Calculated properties

MACE-MPA-0 (machine-learned potential) run on SnCdCuAgTe4 (space group I-4, tetragonal) finished: ΔH_f = -0.3 eV atom⁻¹